First-principles data

compound  symmetry  case  theory  remark  result
pristine Ru(0001) slab  -  band of the in-plane vibration of H bonded to three Ru (the lower in wavenumber of 2 such; one mode per cell) at the reacting site after the step C5H5* → C5H4* + H* (earlier: Cp is adsorbed alone), lateral cell size 1.0 nm²  r2SCAN+rVV10  not checked against measurements; the product may have lower forms  infrared intensity (per cell, field normal to the surface) 0.0 km/mol
zinc-blende GaP  F-43m  Si on Ga's site next to a vacancy of Ga, charge +1, spin 3/2, about Cs symmetry, nucleus: Si with 4 P at 2.26 to 2.29 Å, part of the defect, 5.97 Å from the atom with the most spin  HSE06 hybrid DFT  the ground state is unsure; the isotropic part lacks core polarization  isotropic ²⁹Si hyperfine coupling a -0.99 MHz; axial ²⁹Si hyperfine coupling b (A∥ = a + 2b) -0.46 MHz
a shorted capacitor of polar (Pca21) Hf0.5Zr0.5O2 (111) between Ir(111) electrodes  -  10 cation planes thick, ordered alloy, fcc Ir strained to fit the film, abrupt single-domain model, polarization counted from cubic fluorite  r2SCAN+rVV10  not checked against measurements  lower principal strain of the electrode to fit the film (positive if tensile) -0.8 %; higher principal strain of the electrode to fit the film (positive if tensile) 1.8 %
α-Al2O3  R-3c, #167  interstitial Ti (Ti(i)), under the most favourable growth conditions for the dopant, Δμ_Ti = -0.5 eV relative to the elemental phase  r2SCAN with HSE06 band edges  a lower state may be missing; not checked against measurements  formation energy with Fermi level at valence band top (charge -1) 18.42 eV; formation energy with Fermi level at valence band top (charge -2) 25.92 eV; formation energy with Fermi level at valence band top (charge -3) 34.36 eV
β-Ga2O3  -  Pd replacing Ga (PdGa), charge 0, spin 1/2, on the Ga site with 6 O at a mean 2.00 Å, about C1 symmetry, nucleus: O with 3 Ga at 1.88 to 2.10 Å and 1 Pd at 2.06 Å, 2.06 Å from the atom with the most spin  PBEsol on HSE06 geometries  -  isotropic ¹⁷O hyperfine coupling a -19.6 MHz; axial ¹⁷O hyperfine coupling b (A∥ = a + 2b) -5.03 MHz; quadrupole coupling eQVzz/h of ¹⁷O -2.88 MHz; net spin on the atom (in its Voronoi cell) 0.028 electrons
cubic Sc2O3  -  N–N complex (NO–NO), global-minimum configuration found for each charge state  HSE06 hybrid DFT  not checked against measurements  transition level above valence band (+2/+1) 2.75 eV; pressure coefficient of the transition level's height above the valence band (+2/+1) -22 meV/GPa; pressure coefficient of the transition level's depth below the conduction band (+2/+1) 30 meV/GPa
SiHCl3 + In(CH3)3 → SiHCl2CH3 + In(CH3)2Cl (gas-phase ligand exchange)  -  -  ωB97M-V//ωB97X-D3(BJ)  not checked against measurements  activation enthalpy at 298 K (from separated reactants, singlet path) 73.4 kJ/mol
low quartz (SiO2)  -  H–vacancy complex (H(i)–Vac(Si)), global-minimum configuration found for each charge state  r2SCAN meta-GGA  depends on the cell's size; not checked against measurements  transition level above valence band (0/-1) 2.36 eV; pressure coefficient of the transition level's height above the valence band (0/-1) -205 meV/GPa; pressure coefficient of the transition level's depth below the conduction band (0/-1) 298 meV/GPa
*CCCH2O → *CCCHO + *H over Ir(100)  -  -  harmonic transition-state theory on RPBE//rev-vdW-DF2  -  log10 of the forward rate constant in s⁻¹ (200 °C) 4.7; log10 of the forward rate constant in s⁻¹ (300 °C) 6.1; log10 of the forward rate constant in s⁻¹ (400 °C) 7.1; log10 of the backward rate constant in s⁻¹ (300 °C, per site at unit coverages) 2.6
monoclinic HfO2  P21/c, #14  Cr replacing Hf (CrHf), q = -1, S = 3/2, without phonon–carrier scattering, n_def = 1×10²⁰ cm⁻³  PBEsol (partly with r2SCAN force constants) + T-matrix and Boltzmann transport  the same calculation in r2SCAN missed its lab check on dopants that give free carriers; leaves out scattering by the defect's spin or reorientation; the host's anharmonic force constants fit less well than usual  mean phonon-defect scattering rate from the mass change alone (1.5 THz) 0.56 ns⁻¹; mean phonon-defect scattering rate from the mass change alone (2 THz) 1.8 ns⁻¹; mean phonon-defect scattering rate from the mass change alone (3 THz) 10 ns⁻¹; mean phonon-defect scattering rate from the mass change alone (4 THz) 35 ns⁻¹; mean phonon-defect scattering rate from the mass change alone (6 THz) 49 ns⁻¹; mean phonon-defect scattering rate from the mass change alone (8 THz) 33 ns⁻¹
Si2N2O  Cmc21, #36  B–Al complex (BSi–AlSi), charge +1, spin 3/2, about C1 symmetry, nucleus: O with 2 Si at 1.60 to 1.64 Å, 4.62 Å from the atom with the most spin  HSE06 hybrid DFT  -  net p spin on the atom (in its PAW sphere) 0.025 electrons
Si-O bond-breaking step in the wet etch of Si(CH3)2(OH)-OSiH3 (cluster model of an organosilicate low-k dielectric) by aqueous HF2⁻ with NH4⁺  -  1 M pre-complexed etchant, +3 explicit H2O, associative route  LC-ωPBE-D3(BJ)/SMD//B3LYP-D4  this method missed its lab check; in ωB97M-V/SMD it lies below a neighboring minimum, so is no barrier from that side  Gibbs energy of the second transition state relative to the separated reactants (Si-O breaks and H transfer, 25 °C) 68.6 kJ/mol
ferroelectric LiNbO3  R3c  interstitial Mg  DD-RSH-CAM  a lower state may be missing; the guest may have taken a host atom's site; this method missed its lab check  transition level below conduction band (+2/+1) 0.94 eV
Ca-substituted wurtzite ZnS (8.33% cation-site substitution)  -  zero stress, one Zn44Ca4S48 special quasirandom structure (SQS)  r2SCAN meta-GGA  not checked against measurements  electromechanical coupling kt² 2.8 %
layered hexagonal (held flat) AlN with Mg on 12.5% of the cation sites and Hf on 12.5% of the cation sites, with the dopants filling whole columns along c  -  supercell of Al36Mg6Hf6N48, σij = 0 for all components  r2SCAN+rVV10  not checked against measurements  energy relative to the wurtzite phase 143.9 meV per formula unit
CoSi2  Fm-3m, #225  vacancy–Cr complex (Vac(Co)–Cr(i)), in a hole beside the vacant site  RPBE  not checked against measurements; it's magnetic in only some functionals  formation energy relative to that of Cr on Co's site -0.70 eV; formation energy relative to that of Cr's most stable site (extreme Co-rich limit, where a native defect costs no energy) 1.38 eV; formation energy relative to that of Cr's most stable site (extreme Si-rich limit, where a native defect costs no energy) 0.47 eV; formation energy relative to that of Cr's most stable site (chemical potentials midway between their two extremes) 0.92 eV
(0001) face of wurtzite-structure ZnO after hydroxylation, carrying 5.6 OH bridges per nm²  -  surface Zn atom (bonded to 3 O, and to O of the adsorbate; 1.3 Å below the adsorbate-free surface's top heavy atom) beside intact adsorbed CO, adsorbate coverage of 0.92 per nm²  r2SCAN ΔSCF on r2SCAN+rVV10 geometries  the slab has an unscreened polarization field; the slab's own field lowers the top's lines by roughly 0.2 eV against the substrate's; a bond of the surface opens  core-level Zn 2p3/2 binding-energy shift (relative to the substrate's own line) 0.40 eV; initial-state part of the Zn 2p3/2 shift (relative to the substrate's own line) 0.21 eV
wurtzite AlN  -  B–B complex (BAl–BAl), charge +1, spin 1/2, about C1 symmetry, nucleus: N with 4 Al at 1.87 to 1.90 Å, 2.92 Å from the atom with the most spin  HSE06 hybrid DFT  -  principal ¹⁴N hyperfine value (smallest in size) 0.41 MHz; principal ¹⁴N hyperfine value (middle in size) 0.41 MHz; principal ¹⁴N hyperfine value (largest in size) 5.13 MHz; core-polarization part of the isotropic ¹⁴N hyperfine coupling -1.39 MHz
gaseous Sn(OEt)4  -  name: tetraethoxotin  ωB97M-V//ωB97X-D3(BJ)  -  change in the cation's energy on relaxing from the neutral's geometry (the cation is rearranged) -1.41 eV
Zn-Zr co-doped wurtzite GaN with 8.33% Zn and 8.33% Zr on the cation sites  -  (0001) layer under equibiaxial strain of 0%, one Ga40Zn4Zr4N48 special quasi-random cell, domain-wall-free polarity inversion through the h-BN-like layered structure  r2SCAN meta-GGA  not checked against measurements  switching barrier 441.7 meV per formula unit; energy of the reversed state relative to the start, with the dopants left in place 0.5 meV per formula unit; spontaneous polarization (half the charge switched along c) 126.3 μC/cm²
amorphous oxide with a metal composition of In:Ga:Zn = 3:2:1  -  O atom (bonded to 2 In and 2 Ga; 2.48 Å from the defect) at an O vacancy holding one H (charge +1; as H on metal; the missing O was bonded to 3 In and 1 Ga; nearest metals In at 2.1 Å, In at 2.3 Å, In at 2.3 Å, Ga at 2.4 Å and Ga at 3.7 Å)  r2SCAN meta-GGA  such values missed their lab check; a learned potential made the glass; the sign means little, as η is near 1  quadrupole coupling C_Q of ¹⁷O 3.30 MHz; field-gradient asymmetry η 0.99
gas-phase SiHCl3 activation by Rh(CH2CHCH2)(CO) through oxidative addition to yield RhH(CH2CHCH2)(SiCl3)(CO)  -  -  r2SCAN-D4//ωB97X-D3(BJ)  the same calculation in ωB97M-V missed its lab check on transition metals' reaction enthalpies; the bond is only partly broken in the product  reaction enthalpy at 298 K -167.6 kJ/mol
polar orthorhombic (Pca21) Hf0.5Zr0.5O2 with Ce on 12.5% of the cation sites  -  clamped to the polar phase's (001) plane at -2% biaxial strain, in its own lowest orientation, one quasi-random Hf14Zr14Ce4O64 cell  HSE06 on r2SCAN+rVV10 geometries  not checked against measurements  energy relative to the polar Pca21 film -26.0 meV per formula unit
near-interface Si dangling bond with three N back-bonds at Si3N4 on both polar faces of GaN  -  1.0 Å into the amorphous Si3N4 from interface 2, the N face, (000-1), of GaN against Si3N4, total charge 0, reaction: Si• + HF → Si-F + H  r2SCAN+rVV10  one path at one site in one model; not checked against measurements  reaction energy from separated reactants to separated products -0.87 eV
a Ga vacancy near the interface of SiO2 on the polar faces of GaN  -  3.3 Å into the GaN from interface 1, the Ga face, (0001), of GaN against SiO2, at a site bonded to 4 N  HSE06 hybrid DFT  one site in one model; a metastable level; a broken-symmetry spin state; this method missed its lab check  vertical level above valence band of GaN (charge +1 to 0) 1.05 eV; relaxation energy after the vertical transition (charge +1 to 0) 0.53 eV; mass-weighted displacement ΔQ between the charge states (+1/0) 5.1 amu^½ Å
Sn_5 on Si(100)-(2×1) fully terminated by H at one H per dimer atom  -  lowest-energy isomer identified, without surface reaction  GGA-PBEsol  the same calculation in r2SCAN+rVV10 missed its lab check; rests on an intact structure that is metastable against reacting with the surface; the program warned about an electronic state  binding energy per atom against free atoms (positive if bound) 2.78 eV
Pt2Si  I4/mmm, #139  unsupported nanowire of diameter 0.8 nm with its axis along [110], made, 18 atoms/cell, cell formula Pt12Si6, 300 K, I ∥ wire axis  r2SCAN meta-GGA  not checked against measurements; gapped, so only thermal carriers conduct and the value is very unsure  ballistic conductance 1.06 G₀; ballistic conductance per cross-sectional area 0.164 ×10¹⁵ S/m²; ratio to the bulk's ballistic conductance per area 0.305; ratio to the bulk's conductivity (at the same constant relaxation time) 0.0714
bare RuO2(110)  -  etch step CH3Cl(g) → CH3 (on 1 Ru) + Cl (on 1 Ru) (CH3Cl breaking its C-Cl bond), 1.18 nm² cell  r2SCAN+rVV10  not checked against measurements; r2SCAN+rVV10's magnetism here may be an artefact  adsorption energy before reaction (negative if bound) -1.11 eV; reaction energy (from the separated reactants to the product) -1.00 eV
amorphous In-Ga-Zn oxide (In:Ga:Zn = 2:1:1)  -  Zn atom (bonded to 4 O; 3.30 Å from the defect) at interstitial H (charge -1; as H on metal; nearest metals Ga at 1.6 Å, In at 2.6 Å, Ga at 2.7 Å, Zn at 2.7 Å and Ga at 2.8 Å)  r2SCAN meta-GGA  such values missed their lab check; a learned potential made the glass; usually not the lowest form at this charge  quadrupole coupling C_Q of ⁶⁷Zn 14.4 MHz; field-gradient asymmetry η 0.06
substitutionally In-doped MgZnO2 (Pmc21, 12.5% of Mg sites, 2.6×10²¹ cm⁻³)  -  ordered alloy phase, periodic dopants in the neutral charge state, undoped r2SCAN lattice vectors, spin-orbit effects omitted  r2SCAN meta-GGA  the same calculation in HSE06 missed its lab check  calculated change in the band gap (undoped host with as many electrons in jellium) -0.062 eV; rise of the absorption edge (undoped host with as many electrons in jellium) 1.539 eV; optical effective mass (undoped host with as many electrons in jellium) 0.599 m_e; unscreened plasma energy (undoped host with as many electrons in jellium) 2.47 eV
V_O + N near the Al2O3/Al0.25Ga0.75N(0001) interface  -  a-Al2O3/Al0.25Ga0.75N(0001) Ga-face, interface 1, 0.8 Å into the a-Al2O3  r2SCAN meta-GGA  one site in one model; a nearby site is lower; a lower state of another sort isn't counted; a lower structure may be missing; not checked against measurements  binding energy (positive if bound) relative to a free N atom (charge +2 before and after) 2.36 eV; binding energy (positive if bound) relative to a free N atom (Fermi level at the VBM of Al0.25Ga0.75N) 2.36 eV; binding energy (positive if bound) relative to a free N atom (Fermi level at mid-gap of Al0.25Ga0.75N) 4.60 eV
HfZrO4  Pc, #7  Si–Al complex (SiHf–AlZr), polar orthorhombic phase, Hf and Zr in alternate (001) planes, charge 0, spin 1/2, about C1 symmetry, nucleus: Al with 6 O at 1.91 to 2.12 Å, part of the defect, 4.34 Å from the atom with the most spin  DD-PBE0 on HSE06 geometries  a lower, rearranged state exists  quadrupole coupling eQVzz/h of ²⁷Al 3.28 MHz; net spin on the atom (in its Voronoi cell) 0.000 electrons